Q: What does PBE0-D3(BJ)/SMD//B3LYP-D4 give for the Si-O bond-breaking reaction in wet etching of As-doped oxide (modeled as a Si(OH)3-OAs(OH)2 cluster) by aqueous HF2⁻ (3 further explicit waters, etchant at 1 mol/L, associative path) (remark: this method missed its lab check; the change with temperature is unreliable)?
A: The log10 k (Eyring, per bond, k in s⁻¹, 80 °C, 1 M etchant) is 3.6.

Task: estimate the r2SCAN molecular dynamics result for a recoiling Si atom in Si [Fd-3m] (bonded to 4 Si, 144-atom cell at 0 K, kicked about 3° off [-2-1-1], 59° from pointing at a bonded neighbour, on a line that passes 0.8 Å from the Si atom 4.4 Å ahead, one trajectory after a recoil of 11.9 eV).
Answer: E_pot(t = 3.75 fs) − E_pot(perfect crystal) 0.63 eV, E_pot(t = 5.03 fs) − E_pot(perfect crystal) 1.02 eV, E_pot(t = 7.66 fs) − E_pot(perfect crystal) 1.91 eV, E_pot(t = 11.84 fs) − E_pot(perfect crystal) 3.08 eV, E_pot(t = 16.32 fs) − E_pot(perfect crystal) 3.82 eV and E_pot(t = 24.39 fs) − E_pot(perfect crystal) 5.22 eV

Task: estimate the r2SCAN-D4/SMD//B3LYP-D4 result for the aqueous cleavage of the Si-O bond of Si(CH3)3-OSi(OH)3 (a cluster model of a silylated oxide or low-k film) by H2SO4 (3 further explicit waters, etchant at 1 mol/L, its parts already together, direct path with no adduct) (remark: this method missed its lab check; the change with temperature is unreliable).
Answer: log10 of the reaction rate per bond in 1/s from the Eyring equation at 80 °C with the preassociated etchant complex at 1 M -4.2 and log10 of the reaction rate per bond in 1/s from the Eyring equation at 160 °C with the preassociated etchant complex at 1 M -2.8

Q: What does r2SCAN give for an O atom (bonded to 1 In, 1 Ga and 2 Zn; 2.50 Å from the defect) at an O vacancy holding one H (charge -1; as H on metal; the missing O was bonded to 2 Ga and 1 Zn; nearest metals Zn at 1.4 Å, Ga at 1.4 Å, Ga at 2.0 Å, Zn at 3.4 Å and Zn at 3.7 Å) in a-InGaZnO4 cooled at a rate of 3 × 10¹² K/s (remark: such values missed their lab check; a learned potential made the glass; it may ionize in a larger cell; metals trap two of the electrons, and in HSE06 such forms are almost never as stable as charge +1)?
A: The ¹⁷O C_Q is 1.96 MHz and the EFG asymmetry parameter η is 0.53.

Q: What does transition-state theory on optB88-vdW//r2SCAN+rVV10 give for the reaction WF6 → WF5* + F* on bare Co(0001) (0.84 nm² cell, gas at 10 Pa) (remark: r2SCAN+rVV10 missed its lab check on sticking probabilities; a higher saddle may lie on the way)?
A: The Arrhenius activation energy of the reaction from the adsorbed state at 250 °C is 0.03 eV, the log k (base 10, k in s⁻¹) for the surface reaction from the adsorbed state at 250 °C is 12.5, the log10 of the rate constant of the reverse reaction in s⁻¹ at 250 °C is 9.5 and the log10 of the one-way (forward) rate per site in s⁻¹ at 250 °C, with no reverse reaction is 2.0.

Task: estimate the r2SCAN + T-matrix and Boltzmann transport result for a bromine dopant on a nitrogen site in AlN (aluminum nitride) (charge +2, no free-carrier scattering, 1e20 defects/cm³, averaged over directions) (remark: this method missed its lab check on dopants that give free carriers; the defect's scattering is probably a little low).
Answer: kL (T = 300 K, boundary scattering length 20 nm) 26.0 W m⁻¹ K⁻¹, kL (T = 300 K, boundary scattering length 100 nm) 49.0 W m⁻¹ K⁻¹ and kL (T = 300 K, boundary scattering length 1000 nm) 75.9 W m⁻¹ K⁻¹

Task: estimate the r2SCAN result for a free-standing 0.48 nm diameter [100] nanowire of Mo3Al [Pm-3n] (6 atoms per repeat, as Al2Mo4).
Answer: g(EF), electronic density of states per atom at the Fermi level 0.616 states/(eV atom)

Task: estimate the rev-vdW-DF2 result for the reaction Mo(PF3)3* → Mo(PF3)2* + PF3* on Si-terminated tetragonal MoSi2(112) (remark: this method puts whole depositions too far uphill).
Answer: ΔEr (each adsorbed species calculated separately) 0.20 eV